crystal & system & theory & remark & result \\
\hline
bare monoclinic HfO2 (-111) slab & band of the antisymmetric C-H stretch of CH3 bonded to N (the 2nd highest in wavenumber of 3 such; 2 modes per cell) at the reacting site after the step SiMe2(NMe2)2 → SiMe2(NMe2)* + NMe2*, cell area 1.3 nm² & DFT (PBEsol) & the product may have lower forms & mean length of the stretching bonds 1.106 Å \\
alpha-cristobalite SiO2 (101) surface carrying 4.9 × 10¹⁴ single silanols/cm² & band of the Si-O stretch of OH bonded to Si (mixed with the motion of the slab's own bonds; bend of OH bonded to Si; the higher in wavenumber of 2 such; 6 modes per cell) at the reacting site before the step O-MoOCl3* + H2O → O-MoOCl2(OH)* + HCl (earlier: MoOCl4 binds at O-H and loses Cl as HCl), cell area 1.6 nm² & r2SCAN+rVV10 & - & mean length of the stretching bonds 1.622 Å; Cartesian force constant between the bond's two atoms (along the bond) 27.7 eV/Å²; share of the named motion in the band 56 % \\
hydroxylated α-Al2O3(0001) surface with 15.3 bridging OH groups per nm² & band of the Al-O stretch of OH bonded to two Al and Hf (one mode per cell) at the reacting site after the step O-H* + HfI4 → O-HfI3* + HI, cell area 1.4 nm² & DFT (PBEsol) & the product may have lower forms & mean length of the stretching bonds 1.868 Å \\
clean Ru(0001) & band of the C-H stretch of CH bonded to two C and two Ru (2 modes per cell) at the reacting site after the step RuCp2 → C10H9Ru* + H* (RuCp2 dissociates at a C-H bond of a ring), cell area 1.0 nm² & rev-vdW-DF2 & the product may have lower forms & mean length of the stretching bonds 1.094 Å \\